| Crystal | Symmetry | System | Functional | Remark | Result |
|---|---|---|---|---|---|
| InGaBP3 | P3m1 | +0.5% biaxial strain in the (0001) plane | MACE-MPA-0 (machine-learned potential) | - | average volume per atom 19.5 Å3/atom |
| Sr2NBr | R3m | - | v2-sregTM | - | calculated bandgap 1.91 eV |
| MgCd2S2Se | Imm2 | - | GGA-PBEsol | - | lowest zone-center optical phonon frequency (negative if imaginary) 48.57 1/cm |
| ordered GaAlTe₀.₅S₁.₅Se | P1, #1 | - | r²SCAN | - | hole effective mass (harmonic mean over directions) 1.236 m0; highest zone-center phonon frequency of the computed cell 486.5 1/cm; mixing energy relative to GaAlS₂Se and GaAlTe₂Se in the Cm structure 14.79 meV per atom |
| Ca2ThS4 | Cmmm | - | HSE | - | calculated minimum direct band gap 3.606 eV |
| CaY2Au3 | P4/mmm | - | r²SCAN | - | electronic density of states near the Fermi level (within about 0.2 eV) 0.640 states/eV per atom; direction-averaged ω_p 5.262 eV; Drude ħω_p (ab-plane component) 5.578 eV; Drude plasma energy ħω_p along the c axis 4.563 eV; orientation-averaged ρλ product 12.41 10⁻¹⁶ Ω m²; resistivity–mean free path product in the basal plane 11.17 10⁻¹⁶ Ω m² |
| Zr2TiNi | P4/mmm | - | GGA-PBEsol | - | average volume per atom 17.6 Å3/atom |
| Mg3SnTe4 | R-3m | - | LDA | doubtful: it includes the strain energy of another functional's geometry | heat of formation -0.65 eV atom⁻¹ |